Calculated properties

rhombohedral Bi(0001)/rhombohedral RbHoS₂(10-14) interface / r²SCAN+rVV10 with HSE06 band edges (remark: this method failed a lab check: a barrier's change between two metals on one substrate; 4f levels left out) / Schottky barrier to the conduction band 1.63 eV / Schottky barrier to the valence band 1.53 eV
film of RhSn₂ on 3C-SiC(110) / r²SCAN with HSE06 band edges (remark: this method failed its lab check) / Schottky barrier to the conduction band 0.57 eV / Schottky barrier to the valence band 1.65 eV
P21/m MoTe2(001) on P63/mmc MoS2(0001) / r²SCAN+rVV10 with HSE06 band edges (remark: this method failed a lab check: a barrier's change between two metals on one substrate) / Schottky barrier to the conduction band 0.58 eV / Schottky barrier to the valence band 0.87 eV; vs observed: the interface of MoTe2 with MoS2: conduction band offset 0.46 eV (in size, atomically thin van der Waals heterostructure, XPS and UV-Vis absorption), valence band offset 0.9 eV (in size, atomically thin van der Waals heterostructure, XPS and UV-Vis absorption)
Ag(111) on SiO2(110) (rutile structure) / r²SCAN+rVV10 with HSE06 band edges / Schottky barrier to the conduction band 2.65 eV; vs observed: Ag on SiO2 (amorphous): Schottky barrier for electrons 4.15 eV (film, zero oxide field, internal photoemission)
hexagonal TaSi₂(0001)/orthorhombic LaOS(111) interface / r²SCAN+rVV10 with HSE06 band edges (remark: this method failed a lab check: a barrier's change between two metals on one substrate) / Schottky barrier to the conduction band 1.68 eV / Schottky barrier to the valence band 0.84 eV
Tm on GaSb(001) / r²SCAN with HSE06 band edges (remark: this method failed a lab check: a barrier's change between two contacts on one III–V crystal; this method failed a lab check: a barrier's change between two nitrides or other such compounds on Si or Ge; 4f levels left out) / Schottky barrier to the conduction band -0.07 eV / Schottky barrier to the valence band 0.61 eV
SnO2-terminated cubic perovskite-structured BaSnO₃(001)/Pt(001) interface / r²SCAN+rVV10 with HSE06 band edges / Schottky barrier to the conduction band 0.79 eV
scheelite-structured PbWO₄(001)/Au(111) interface / r²SCAN+rVV10 with HSE06 band edges / Schottky barrier to the conduction band 1.76 eV
Mo3Si on Si(001), with segregated Bi / r²SCAN with HSE06 band edges (remark: this method failed its lab check) / Schottky barrier to the conduction band 0.43 eV / Schottky barrier to the valence band 0.68 eV
monolayer MoS2 on Nb(110) / r²SCAN+rVV10 with HSE06 band edges (remark: this method failed a lab check: a barrier's change between two contacts, against spectra) / Schottky barrier to the conduction band 0.819 eV / Schottky barrier to the valence band 1.258 eV
film of Pt₂Ge on diamond(110) / r²SCAN with HSE06 band edges (remark: this method failed its lab check) / Schottky barrier to the conduction band 4.09 eV / Schottky barrier to the valence band 1.21 eV
cubic Co₂MnAl(100)/orthorhombic InGaN₂(100) [wurtzite (11-20)] interface / r²SCAN+rVV10 with HSE06 band edges (remark: this method failed a lab check: a barrier's change between two metals on one substrate) / Schottky barrier to the conduction band -0.11 eV / Schottky barrier to the valence band 1.70 eV
film of Sn on O-terminated diamond(110) / r²SCAN with HSE06 band edges (remark: this method failed its lab check) / Schottky barrier to the conduction band 3.85 eV / Schottky barrier to the valence band 1.45 eV
film of Pd₃Sn on 3C-SiC(110) / r²SCAN with HSE06 band edges (remark: this method failed its lab check) / Schottky barrier to the conduction band 0.67 eV / Schottky barrier to the valence band 1.55 eV
film of MoB on SiGe(001) / r²SCAN with HSE06 band edges (remark: this method failed its lab check) / Schottky barrier to the conduction band 0.66 eV / Schottky barrier to the valence band 0.37 eV
ZrSi on SiGe(001) / r²SCAN with HSE06 band edges / Schottky barrier to the conduction band 0.50 eV / Schottky barrier to the valence band 0.54 eV